First-principles data

compound; system; method; remark; Hf-177 isotropic HFCC [MHz]; dipolar ¹⁷⁷Hf hyperfine coupling constant T (A∥ = a_iso + 2T) [MHz]
m-HfO2; Lu_Hf, charge 0, spin 1/2, about C1 symmetry, nucleus: Hf with 7 O at 2.04 to 2.22 Å, 2.21 Å from the atom with the most spin; PBEsol on HSE06 geometries; "a lower, rearranged state exists; the isotropic part lacks core polarization"; -10.3; -0.34